Q: What does PBE give for Ge substituting for Al in Ti4AlC2Sb in P-6m2 (1 in 4) (remark: doubtful: it includes the strain energy of another functional's geometry)?
A: The substitution energy E_sub is -0.44 eV.

Q: What does PET-OMat-S (machine-learned potential) give for molybdenum substituting for chromium (Mo_Cr) (next to 4 Cr and 4 Si) in trichromium silicide in Fm-3m (1 of 24 replaced)?
A: The substitution energy E_sub is 0.57 eV.

Q: What does PET-OMat-S (machine-learned potential) give for silver substituting for ruthenium (Ag_Ru) in intermetallic RuPt in R-3m (+1% equibiaxial strain in (0001) ∥ cubic {111}, replacing 1 in every 16)?
A: The substitution energy E_sub is 0.61 eV.

Q: What does PBE+D3(BJ) give for phosphorus substituting for sulfur (P_S) (next to 3 Cd and 1 Hg) in Cd2HgS2Te in P3m1 (1 of 8 replaced) (remark: doubtful: it includes the strain energy of another functional's geometry)?
A: The substitution energy E_sub is 1.44 eV.